First-principles data

IrCuZnGa (space group I-4m2) was studied in r2SCAN+SOC, where its DOS near EF (about ±0.2 eV) equals 0.306 states/eV per atom and its Fermi-surface average of vF equals 7.096 10⁵ m/s.
A (100) slab of orthorhombic La3Co (space group Pnma, No. 62) (t_film = 10.4 Å) was studied in SOGGA, where its DOS near EF (about ±0.2 eV) equals 1.287 states/eV per atom.
Sc3Ru3Ge2Si (space group P-62m) was studied in r2SCAN+SOC, where its DOS near EF (about ±0.2 eV) equals 0.246 states/eV per atom.
Within HSE06, the (110) surface of Pt7Sn3 (space group C2/m) (7.6 Å film) is found to have a DOS near EF (about ±0.2 eV) of 0.326 states/eV per atom.
A (10-10) slab of rhombohedral MgYPd4Sn2 (space group R-3m, No. 166) (t_film = 6.7 Å) was studied in r2SCAN, where its DOS near EF (about ±0.2 eV) equals 0.499 states/eV per atom.
Within PBEsol, NbMoRuC (space group P-6m2) is found to have a DOS near EF (about ±0.2 eV) of 0.590 states/eV per atom, a polycrystalline shear modulus in the Voigt-Reuss-Hill approximation of 120.0 GPa, a Hill-averaged Young's modulus of 314.7 GPa, an elastic modulus C11 of 466.5 GPa, an elastic modulus C12 of 162.9 GPa and an elastic modulus C13 of 186.3 GPa.
Within r2SCAN, the (110) surface of MnRhSb (space group F-43m) (8.5 Å film) is found to have a DOS near EF (about ±0.2 eV) of 0.571 states/eV per atom, a spin polarization ratio near the Fermi energy of 3.97 % and a maximum site-projected spin moment of 4.256 μB.
Within HSE06, a (100) slab of orthorhombic NbRh5 (space group Cmmm, No. 65) (t_film = 7.7 Å) is found to have a DOS near EF (about ±0.2 eV) of 0.874 states/eV per atom.